DFT results

Re at the Σ9 symmetric tilt boundary with GB plane (114) and tilt axis [1-10] in bcc Mo (solute coverage of one atom per 0.84 nm²) was studied in RPBE (remark: only its sign in r2SCAN was checked against measurements), where its effect of solute on work of separation, per solute atom, Rice-Wang (positive = cohesion-enhancing, negative = embrittling), ground-state solute site on either fracture surface equals 0.42 eV.
C occupying an interstitial site at the coincidence-site-lattice (CSL) interface of tetragonal MoSi₂(110) and WC-structured TaN(0001) with N termination (one solute atom per 0.71 nm², with TaN strained 2.8% and 2.5% to fit a 4:9 surface-cell match at 0.1° rotation) was studied in RPBE (remark: the same calculation in r2SCAN missed its lab check; an idealized interface, with no sites tried inside the TaN; the fracture surfaces are metastable), where its Δ(2γ_int) per solute atom in the Rice-Wang model, solute on the MoSi₂ fracture surface (negative = embrittling) equals -0.37 eV.
Mo substituting for Al at the Σ5 (210)[001] symmetric tilt grain boundary in L1_2-Al₃Sc (solute coverage of one atom per 1.12 nm²) was studied in RPBE (remark: not checked against measurements), where its effect of solute on work of separation, per solute atom, Rice-Wang (positive = cohesion-enhancing, negative = embrittling), ground-state solute site on either fracture surface equals 0.56 eV.
fluorine at the Σ9 (114)[1-10] symmetric tilt grain boundary in fcc iridium (solute coverage of one atom per 1.25 nm²) was studied in PBEsol (remark: only its sign in r2SCAN was checked against measurements; the parted cell's thin grains changed as it relaxed), where its effect of solute on work of separation, per solute atom, Rice-Wang (positive = cohesion-enhancing, negative = embrittling), without solute rearrangement to other surface sites equals -1.25 eV.